formula & case & method & remark & shortest bond from adsorbate Cl to surface In [Å] & shortest bond from adsorbate Cl to surface Ga [Å] & shortest bond from adsorbate Si to surface As [Å] & largest change in Si-Cl bond length on adsorption [Å] & largest change in Si-Si bond length on adsorption [Å] \\
\hline
Si2Cl6 adsorbed on the clean In0.5Ga0.5As(110) surface & non-dissociative adsorption, θ = 0.69 nm⁻² & r2SCAN+rVV10 & the alloy is an ordered stand-in; at best metastable, as a reacted form is lower in r2SCAN+rVV10 & 2.80 & 2.63 & 2.37 & 0.297 & 0.099 \\